First-principles data

transition-state theory on HSE06-D3(BJ)//r2SCAN+rVV10 predicts that the reaction N-H* + SiCl4 → N-SiCl3* + HCl on a-Si3N4 with 4.3 NH2/nm² and 4.3 NH/nm² (1.16 nm² slab cell, gas phase at 10 Pa) (remark: not checked against measurements; its edge-sharing tetrahedra may be unusually reactive; one patch of a glass that a learned potential made; the adsorbed by-product has given its proton to another atom; the slab has a lower form) has a −kB d ln k_des/d(1/T) of the gaseous product at 250 °C of 1.22 eV and a base-10 logarithm of the product desorption rate constant in s⁻¹ at 250 °C of 4.5.
ωB97M-V/C-PCM//B3LYP-D4 predicts that aqueous-phase, H2PO4⁻-mediated Si–N hydrolysis of the SiN_x cluster model Si(NHSiH3)3-NH2 (explicit solvation by 3 further H2O, 1 mol dm⁻³ etchant, associative mechanism as an alternative to the lowest route found) (remark: this method missed its lab check; ωB97M-V's Si-N barriers are far below those from measured etch rates) has a Gibbs free energy barrier at 25 °C (largest rise from the reactants or any preceding minimum) of 72.4 kJ/mol.
harmonic transition-state theory on optB88-vdW//rev-vdW-DF2 gives the reaction Co(iPr-amd)* + H* → Co* + HiPr-amd* on Si-terminated CoSi2(111) (HiPr-amd: N,N'-diisopropylacetamidine, iPr-amd: N,N'-diisopropylacetamidinate) (remark: the same calculation in rev-vdW-DF2 missed its lab check on barriers; the saddle is only one stage's, and another may be higher; DFT didn't follow the whole path) a log10(kf/s⁻¹) at 200 °C, per site at unit coverages of 2.2, a log10(kf/s⁻¹) at 300 °C, per site at unit coverages of 4.1, a log10(kf/s⁻¹) at 400 °C, per site at unit coverages of 5.4 and a log10 of the reverse rate coefficient in s⁻¹ per surface site at 300 °C, for unit coverages of the reacting species of 9.8.
r2SCAN with half a core hole gives an O atom (neighbours Zn at 2.00 Å (which has 4 O), In at 2.17 Å (5 O), In at 2.27 Å (5 O), In at 2.28 Å (5 O); 2.82 Å from the defect) at an O vacancy (charge +2; the missing O was bonded to 1 In, 1 Ga and 2 Zn; nearest metals Zn at 1.8 Å, In at 2.3 Å, Zn at 2.5 Å, Zn at 3.0 Å and Ga at 3.1 Å) in amorphous 1:1:2 indium-gallium-zinc oxide (1 eV line broadening, absolute energy scale set by the measured peak of ZnO) (remark: such values missed their lab check; a learned potential made the glass; includes a lasting rearrangement of the glass) an O K-edge absorption onset at a cross section of 0.25 Mb of 531.12 eV, an intensity-weighted mean energy of the O K-edge absorption (528–548 eV) of 538.18 eV, an O K-edge XAS peak position (1st of 4 peaks) of 532.8 eV, a position of the 2nd of 4 oxygen K-edge absorption peaks of 534.3 eV, an energy position of peak 3 of 4 in the O K-edge absorption spectrum of 536.8 eV and an oxygen K-edge absorption peak energy (4th of 4 peaks) of 540.5 eV.
rev-vdW-DF2 gives MoOCl3_ads + BH2_ads → MoOCl2_ads + BH2Cl_ads over Mo(110) (remark: this method puts whole depositions too far uphill) a ΔE_rxn (species adsorbed separately) of 0.56 eV.
PBEsol on r2SCAN+rVV10 geometries gives a free-standing (01-12) film of 8 cation layers cut from α (corundum, R-3c) Ga2O3 (indexed on a 5.0 × 5.0 × 13.4 Å cell, with 3 H2O taken up on each face per 27 Å² cell) (remark: the same calculation in r2SCAN+rVV10 missed its lab check) a surface energy (mean of both faces, relative to the crystal and free H2O at 0 K) of -0.74 J m-2 and an adsorption energy per H2O relative to the bare film (negative if favorable) of -1.179 eV.
DFT-HSE06 predicts that scandium-doped wurtzite GaN (29.2% of cation sites) (fully relaxed, single Ga34Sc14N48 SQS) (remark: not checked against measurements) has a c-axis longitudinal speed of sound under open-circuit conditions of 7.35 km s⁻¹.
DFT-r2SCAN predicts that Pca2_1 ZrO2:(Y,Sc) with 3.12% Y and 3.12% Sc on the cation sublattice and 1.56% charge-compensating V_O on the O sublattice (zero stress, single Zr30YScO63 SQS, single domain, axis 1 ∥ long axis, axis 3 ∥ P (fluorite reference)) (remark: not checked against measurements) has a C44 of 80 GPa, a C55 of 75 GPa and a C66 of 109 GPa.
ωB97M-V/SMD//B3LYP-D4 predicts that Si–C bond cleavage by aqueous F⁻ in the low-k organosilicate cluster model Si(OSiH3)2(OH)-CH3 (3 added explicit waters, c(etchant) = 1 mol/L, along the associative path) (remark: this method missed its lab check) has a reactant complex (RC) electronic energy relative to infinitely separated reactants of -49.9 kJ/mol, an Eel(TS1, Si-F formation) − Eel(separated reactants) of -22.4 kJ/mol, an adduct-intermediate electronic energy measured from the reactants at infinite separation of -36.4 kJ/mol, an E_elec(TS2, Si–C breaking and H transfer) − E_elec(separated reactants) of 106.9 kJ/mol and a ΔEel(separated reactants → product complex) of -125.3 kJ/mol.
DFT (LDA) gives Ti-site-substituted SrTiO3 in the perovskite structure (1 C per 8 f.u.) (stress-free, space group P1, pseudocubic axes a ≤ b ≤ c) (remark: the same calculation in PBEsol on the r2SCAN+rVV10 structure missed its lab check) an optical dielectric constant ε_opt (E ∥ a) of 5.44, an ion-clamped dielectric constant along b of 5.51 and an ε∞ (E ∥ c) of 5.49.
PBE0-D3(BJ)//ωB97X-D3(BJ) gives gas-phase negative ion formation via e⁻ + MoO2Br2 → MoO2Br⁻ + Br (remark: not checked against measurements; a ground state's spin is unsure) a minimum energy thermochemically required for the reaction at 0 K of 1.06 eV.
r2SCAN + harmonic transition-state theory gives B migration by the interstitial mechanism in RuAl (Pm-3m) (under 1 bar each of B2H6 and H2, as if the solution stayed dilute and no compound formed) (remark: not checked against measurements) a log10 permeability in atoms/(m·s) at 100 °C of -1.1.